Relaxed structures from a DFT study of Al(N(CH3)2)3 adsorbed on Al-terminated NiAl(100)

They can include metastable forms and reference structures, such as a clean host or a free molecule. Learned potentials proposed many of the starting structures, and made any amorphous part.

A slab (Al73C6H18N3Ni54), relaxed in rev-vdW-DF2 with the first 72 atoms held:
154
Lattice="12.2214 0 0 0 12.2214 0 0 0 27.5" pbc="T T F"
Al 2.037 0 6
Al 6.111 0 6
Al 10.184 0 6
Al 0 2.037 6
Al 4.074 2.037 6
Al 8.148 2.037 6
Al 2.037 4.074 6
Al 6.111 4.074 6
Al 10.184 4.074 6
Al 0 6.111 6
Al 4.074 6.111 6
Al 8.148 6.111 6
Al 2.037 8.148 6
Al 6.111 8.148 6
Al 10.184 8.148 6
Al 0 10.184 6
Al 4.074 10.184 6
Al 8.148 10.184 6
Ni 0 0 7.44
Ni 4.074 0 7.44
Ni 8.148 0 7.44
Ni 2.037 2.037 7.44
Ni 6.111 2.037 7.44
Ni 10.184 2.037 7.44
Ni 0 4.074 7.44
Ni 4.074 4.074 7.44
Ni 8.148 4.074 7.44
Ni 2.037 6.111 7.44
Ni 6.111 6.111 7.44
Ni 10.184 6.111 7.44
Ni 0 8.148 7.44
Ni 4.074 8.148 7.44
Ni 8.148 8.148 7.44
Ni 2.037 10.184 7.44
Ni 6.111 10.184 7.44
Ni 10.184 10.184 7.44
Al 2.037 0 8.881
Al 6.111 0 8.881
Al 10.184 0 8.881
Al 0 2.037 8.881
Al 4.074 2.037 8.881
Al 8.148 2.037 8.881
Al 2.037 4.074 8.881
Al 6.111 4.074 8.881
Al 10.184 4.074 8.881
Al 0 6.111 8.881
Al 4.074 6.111 8.881
Al 8.148 6.111 8.881
Al 2.037 8.148 8.881
Al 6.111 8.148 8.881
Al 10.184 8.148 8.881
Al 0 10.184 8.881
Al 4.074 10.184 8.881
Al 8.148 10.184 8.881
Ni 0 0 10.321
Ni 4.074 0 10.321
Ni 8.148 0 10.321
Ni 2.037 2.037 10.321
Ni 6.111 2.037 10.321
Ni 10.184 2.037 10.321
Ni 0 4.074 10.321
Ni 4.074 4.074 10.321
Ni 8.148 4.074 10.321
Ni 2.037 6.111 10.321
Ni 6.111 6.111 10.321
Ni 10.184 6.111 10.321
Ni 0 8.148 10.321
Ni 4.074 8.148 10.321
Ni 8.148 8.148 10.321
Ni 2.037 10.184 10.321
Ni 6.111 10.184 10.321
Ni 10.184 10.184 10.321
Al 2.04 0.009 11.803
Al 10.181 0.009 11.803
Al 0 2.039 11.782
Al 4.06 2.018 11.784
Al 8.161 2.017 11.784
Al 2.042 4.055 11.775
Al 6.111 4.083 11.761
Al 10.18 4.054 11.774
Al 0 6.126 11.755
Al 4.081 6.098 11.755
Al 8.14 6.098 11.754
Al 6.111 8.14 11.767
Al 2.041 8.165 11.771
Al 10.181 8.164 11.771
Al 0 10.199 11.808
Al 4.064 10.197 11.783
Al 8.157 10.197 11.784
Al 6.111 12.212 11.798
Ni 6.11 2.047 13.133
Ni 0 4.15 13.191
Ni 4.087 4.089 13.225
Ni 8.134 4.089 13.224
Ni 2.053 6.111 13.219
Ni 10.168 6.111 13.219
Ni -0.001 8.139 13.207
Ni 4.084 8.092 13.186
Ni 8.138 8.091 13.187
Ni 6.111 10.184 13.22
Ni 0 -0.001 13.302
Ni 2.082 1.994 13.331
Ni 10.139 1.992 13.333
Ni 6.111 6.09 13.288
Ni 2.032 10.249 13.302
Ni 10.19 10.247 13.301
Ni 4.014 12.21 13.413
Ni 8.209 12.208 13.417
Al 0 2.126 14.519
Al 6.11 0.021 14.631
Al 4.147 2.081 14.636
Al 8.074 2.082 14.635
Al 6.111 4.038 14.648
Al 2.033 4.088 14.603
Al 10.188 4.088 14.602
Al 0 6.14 14.632
Al 4.064 6.105 14.631
Al 8.157 6.104 14.631
Al 2.054 8.143 14.599
Al 6.111 8.141 14.631
Al 10.168 8.142 14.6
Al 4.095 10.093 14.583
Al 8.127 10.092 14.584
Al 0 10.057 14.703
Al 1.955 0.014 14.818
Al 10.269 0.012 14.819
N 1.716 12.19 16.822
N 10.503 12.193 16.83
H 1.086 2 17.047
H 11.141 2.001 17.046
Al 12.217 11.132 16.99
H 2.684 10.297 17.08
H 9.524 10.307 17.091
H 3.751 11.725 17.292
H 8.461 11.742 17.285
H 2.795 1.715 17.435
H 9.423 1.731 17.401
C 1.78 1.281 17.507
C 10.434 1.292 17.499
C 2.738 11.324 17.477
C 9.47 11.336 17.481
H 0.155 8.399 17.789
H 1.529 1.172 18.577
H 10.66 1.194 18.575
N 0.003 10.331 18.62
H 2.563 11.273 18.564
H 9.635 11.291 18.57
C 0.139 8.896 18.772
H 1.076 8.618 19.304
H 11.52 8.46 19.354
H 12.094 12.095 19.779
C 12.189 11.004 19.899
H 11.336 10.668 20.528
H 0.887 10.82 20.499

A slab (Al73C6H18N3Ni54), relaxed in rev-vdW-DF2 with the first 72 atoms held:
154
Lattice="12.2214 0 0 0 12.2214 0 0 0 27.5" pbc="T T F"
Al 2.037 0 6
Al 6.111 0 6
Al 10.184 0 6
Al 0 2.037 6
Al 4.074 2.037 6
Al 8.148 2.037 6
Al 2.037 4.074 6
Al 6.111 4.074 6
Al 10.184 4.074 6
Al 0 6.111 6
Al 4.074 6.111 6
Al 8.148 6.111 6
Al 2.037 8.148 6
Al 6.111 8.148 6
Al 10.184 8.148 6
Al 0 10.184 6
Al 4.074 10.184 6
Al 8.148 10.184 6
Ni 0 0 7.44
Ni 4.074 0 7.44
Ni 8.148 0 7.44
Ni 2.037 2.037 7.44
Ni 6.111 2.037 7.44
Ni 10.184 2.037 7.44
Ni 0 4.074 7.44
Ni 4.074 4.074 7.44
Ni 8.148 4.074 7.44
Ni 2.037 6.111 7.44
Ni 6.111 6.111 7.44
Ni 10.184 6.111 7.44
Ni 0 8.148 7.44
Ni 4.074 8.148 7.44
Ni 8.148 8.148 7.44
Ni 2.037 10.184 7.44
Ni 6.111 10.184 7.44
Ni 10.184 10.184 7.44
Al 2.037 0 8.881
Al 6.111 0 8.881
Al 10.184 0 8.881
Al 0 2.037 8.881
Al 4.074 2.037 8.881
Al 8.148 2.037 8.881
Al 2.037 4.074 8.881
Al 6.111 4.074 8.881
Al 10.184 4.074 8.881
Al 0 6.111 8.881
Al 4.074 6.111 8.881
Al 8.148 6.111 8.881
Al 2.037 8.148 8.881
Al 6.111 8.148 8.881
Al 10.184 8.148 8.881
Al 0 10.184 8.881
Al 4.074 10.184 8.881
Al 8.148 10.184 8.881
Ni 0 0 10.321
Ni 4.074 0 10.321
Ni 8.148 0 10.321
Ni 2.037 2.037 10.321
Ni 6.111 2.037 10.321
Ni 10.184 2.037 10.321
Ni 0 4.074 10.321
Ni 4.074 4.074 10.321
Ni 8.148 4.074 10.321
Ni 2.037 6.111 10.321
Ni 6.111 6.111 10.321
Ni 10.184 6.111 10.321
Ni 0 8.148 10.321
Ni 4.074 8.148 10.321
Ni 8.148 8.148 10.321
Ni 2.037 10.184 10.321
Ni 6.111 10.184 10.321
Ni 10.184 10.184 10.321
Al 10.177 8.142 11.749
Al 8.142 10.177 11.749
Al 6.099 0.003 11.774
Al 10.223 0.016 11.79
Al 4.065 2.018 11.787
Al 8.162 2.04 11.783
Al 12.204 2.03 11.809
Al 2.018 4.064 11.788
Al 6.106 4.074 11.762
Al 10.192 4.068 11.787
Al 0.003 6.099 11.774
Al 4.074 6.107 11.762
Al 8.143 6.115 11.763
Al 6.115 8.143 11.763
Al 2.039 8.162 11.783
Al 0.016 10.223 11.79
Al 4.067 10.191 11.788
Al 2.03 12.204 11.809
Ni 10.15 10.151 13.145
Ni 1.992 1.992 13.234
Ni 4.056 4.056 13.153
Ni 8.1 4.085 13.206
Ni 6.129 6.129 13.238
Ni 10.164 6.159 13.208
Ni 4.085 8.101 13.207
Ni 12.207 8.164 13.191
Ni 6.158 10.163 13.208
Ni 8.164 12.207 13.191
Ni 4.071 0.03 13.334
Ni 6.112 2.046 13.264
Ni 0.03 4.07 13.334
Ni 2.046 6.111 13.265
Ni 8.143 8.144 13.275
Ni 10.208 2.029 13.358
Ni 2.029 10.208 13.36
Ni 0.095 0.094 13.503
Al 8.139 2.041 14.629
Al 6.078 4.093 14.628
Al 10.119 4.142 14.57
Al 4.092 6.077 14.628
Al 8.146 6.101 14.638
Al 12.205 6.151 14.586
Al 2.041 8.138 14.629
Al 6.101 8.146 14.638
Al 10.189 8.166 14.641
Al 4.142 10.119 14.572
Al 8.165 10.189 14.641
Al 12.148 10.16 14.588
Al 10.16 12.148 14.588
Al 6.151 12.204 14.586
Al 4.066 2.128 14.675
Al 2.128 4.064 14.679
Al 12.185 2.153 14.8
Al 2.154 12.186 14.8
N 2.333 0.129 16.8
Al 2.129 2.136 16.849
N 0.12 2.331 16.802
H 11.356 0.442 17.048
H 4.424 0.583 16.972
H 0.567 4.424 16.974
H 0.45 11.355 17.046
H 11.057 4.009 17.161
H 4.015 11.074 17.168
C 12.091 3.677 17.381
C 3.678 12.108 17.384
C 11.403 1.431 17.52
H 10.384 1.857 17.483
H 4.154 4.102 17.524
H 1.867 10.396 17.498
C 1.435 11.413 17.523
N 2.778 2.778 18.414
H 3.645 0.026 18.477
H 0.003 3.646 18.476
C 3.817 3.783 18.523
H 11.689 1.314 18.579
H 1.311 11.708 18.579
H 4.705 3.403 19.073
H 3.462 4.686 19.063
H 1.533 1.568 19.622
C 2.317 2.337 19.713
H 3.138 1.9 20.323
H 1.892 3.172 20.311

A slab (Al73C6H18N3Ni54), relaxed in rev-vdW-DF2 with the first 72 atoms held:
154
Lattice="12.2214 0 0 0 12.2214 0 0 0 27.5" pbc="T T F"
Al 2.037 0 6
Al 6.111 0 6
Al 10.184 0 6
Al 0 2.037 6
Al 4.074 2.037 6
Al 8.148 2.037 6
Al 2.037 4.074 6
Al 6.111 4.074 6
Al 10.184 4.074 6
Al 0 6.111 6
Al 4.074 6.111 6
Al 8.148 6.111 6
Al 2.037 8.148 6
Al 6.111 8.148 6
Al 10.184 8.148 6
Al 0 10.184 6
Al 4.074 10.184 6
Al 8.148 10.184 6
Ni 0 0 7.44
Ni 4.074 0 7.44
Ni 8.148 0 7.44
Ni 2.037 2.037 7.44
Ni 6.111 2.037 7.44
Ni 10.184 2.037 7.44
Ni 0 4.074 7.44
Ni 4.074 4.074 7.44
Ni 8.148 4.074 7.44
Ni 2.037 6.111 7.44
Ni 6.111 6.111 7.44
Ni 10.184 6.111 7.44
Ni 0 8.148 7.44
Ni 4.074 8.148 7.44
Ni 8.148 8.148 7.44
Ni 2.037 10.184 7.44
Ni 6.111 10.184 7.44
Ni 10.184 10.184 7.44
Al 2.037 0 8.881
Al 6.111 0 8.881
Al 10.184 0 8.881
Al 0 2.037 8.881
Al 4.074 2.037 8.881
Al 8.148 2.037 8.881
Al 2.037 4.074 8.881
Al 6.111 4.074 8.881
Al 10.184 4.074 8.881
Al 0 6.111 8.881
Al 4.074 6.111 8.881
Al 8.148 6.111 8.881
Al 2.037 8.148 8.881
Al 6.111 8.148 8.881
Al 10.184 8.148 8.881
Al 0 10.184 8.881
Al 4.074 10.184 8.881
Al 8.148 10.184 8.881
Ni 0 0 10.321
Ni 4.074 0 10.321
Ni 8.148 0 10.321
Ni 2.037 2.037 10.321
Ni 6.111 2.037 10.321
Ni 10.184 2.037 10.321
Ni 0 4.074 10.321
Ni 4.074 4.074 10.321
Ni 8.148 4.074 10.321
Ni 2.037 6.111 10.321
Ni 6.111 6.111 10.321
Ni 10.184 6.111 10.321
Ni 0 8.148 10.321
Ni 4.074 8.148 10.321
Ni 8.148 8.148 10.321
Ni 2.037 10.184 10.321
Ni 6.111 10.184 10.321
Ni 10.184 10.184 10.321
Al 4.082 6.085 11.747
Al 12.213 6.085 11.746
Al 2.037 8.126 11.737
Al 6.064 0.027 11.798
Al 10.23 0.028 11.799
Al 8.147 2.042 11.77
Al 2.037 4.033 11.765
Al 6.104 4.064 11.771
Al 10.193 4.064 11.771
Al 8.147 6.127 11.756
Al 6.123 8.156 11.752
Al 10.171 8.158 11.752
Al 0.005 10.221 11.778
Al 4.068 10.221 11.779
Al 8.148 10.184 11.752
Al 2.036 0.032 11.92
Al 0.055 2.012 11.882
Al 4.018 2.011 11.882
Ni 8.146 0.019 13.148
Ni 8.149 4.083 13.141
Ni -0.001 8.111 13.135
Ni 4.075 8.111 13.139
Ni 2.036 6.097 13.177
Ni 6.119 6.153 13.196
Ni 10.175 6.154 13.193
Ni 2.038 10.038 13.246
Ni 6.144 10.191 13.166
Ni 10.151 10.195 13.169
Ni 6.107 2.054 13.327
Ni 10.187 2.058 13.326
Ni 4.127 4.078 13.282
Ni 12.173 4.079 13.283
Ni 8.147 8.148 13.283
Ni 0.001 0.062 13.536
Ni 4.066 0.06 13.537
Ni 2.033 1.757 14.004
Al 2.04 4.083 14.457
Al 12.126 10.062 14.547
Al 8.147 2.07 14.641
Al 6.203 4.17 14.632
Al 10.094 4.173 14.632
Al 4.089 6.141 14.589
Al 8.148 6.113 14.635
Al 12.204 6.143 14.586
Al 6.105 8.156 14.625
Al 10.19 8.156 14.624
Al 4.17 10.064 14.551
Al 8.147 10.205 14.643
Al 6.201 12.174 14.638
Al 10.09 12.179 14.642
Al 2.036 8.065 14.658
Al 2.033 11.759 14.843
Al 4.233 2.184 14.868
Al 12.058 2.19 14.872
Al 2.035 1.621 16.454
H 1.069 4.352 16.841
N 3.83 2.343 16.924
N 0.25 2.366 16.927
H 3.061 4.348 16.858
N 2.021 11.914 16.877
H 4.114 11.512 17.014
H 12.137 11.578 16.983
H 5.2 0.738 17.314
H 11.06 0.801 17.34
C 0.364 3.755 17.438
H 4.738 4.216 17.394
H 11.609 4.267 17.374
C 3.749 3.728 17.45
H 0.918 10.209 17.483
H 3.061 10.177 17.503
C 0.831 11.309 17.518
C 3.183 11.275 17.536
C 4.87 1.683 17.757
C 11.419 1.741 17.772
H 5.757 2.338 17.802
H 10.552 2.421 17.817
H 3.41 3.726 18.503
H 0.702 3.757 18.49
H 0.748 11.616 18.576
H 3.261 11.582 18.594
H 4.514 1.504 18.786
H 11.776 1.562 18.801
